Computed values

Formula	Symmetry	System	Method	Remark	Result
ZrS2Br2	C2/m, monoclinic	two-dimensional structure, 2 monolayers	HSE06+D3	-	calculated smallest direct gap 2.515 eV
Y2Ga2Se	R-3m, rhombohedral	(11-20) facet, film thickness 8.2 Å	r²SCAN-L	-	work function 3.64 eV
Ca4AuSnN2	Amm2, orthorhombic	-	DFT (r2SCAN)	-	lattice constant a 4.935 Å; lattice constant b 3.544 Å; lattice constant c 19.18 Å; density 4.988 g/cm³; mean distance to the nearest neighbour 2.477 Å; shortest distance between two atoms 2.379 Å
keithconnite (Pd20Te7)	-	Cu_Pd (site 3 of 4), on 1 of 20 sublattice sites	r²SCAN+rVV10	doubtful: it includes the strain energy of another functional's geometry	substitution energy 0.56 eV
hexagonal cadmium telluride	-	Mn_Cd, on 1 of 18 sublattice sites	DFT (PBEsol)	-	net spin moment of the cell 5 μB; largest spin moment on one atom 4.271 μB
Ba2Pt5Cu5	Pmmm, orthorhombic	-	DFT (r2SCAN)	-	density of states within about 0.4 eV of the Fermi level 0.362 states/eV per atom
Ti3TaNb2GeSi2	Amm2, orthorhombic	-	hybrid DFT (HSE06)	-	bulk modulus 185 GPa
Mg2Cu3P	P63/mmc	C substituting for P, 1 in 6	HISS	-	density of states within about 0.4 eV of the Fermi level 0.139 states/eV per atom